Calculated properties

one Pt atom on free-standing graphene with a divacancy rebuilt as three pentagons and three heptagons, where it lands | r2SCAN+rVV10 (remark: the spin state depends on the k-mesh) | Hirshfeld spin population of Pt, N↑ − N↓: 0.21 μB | total spin moment M_tot: 0.95 μB